DFT results

Formula & Symmetry & Method & Bulk modulus [GPa] \\
\hline
RbPb$_2$Br$_5$ (rubidium lead bromide) & I4/mcm & r2SCAN+rVV10 & 21 \\
HfZr2Rh3 & Immm & r2SCAN meta-GGA & 178 \\
Ca$_2$Pt$_2$InGe$_3$ (calcium platinum indium germanide) & Cm & r2SCAN meta-GGA & 68 \\
Ta-Nb-Au compound Ta$_3$Nb$_4$Au$_2$ & C2/m & r2SCAN meta-GGA & 193 \\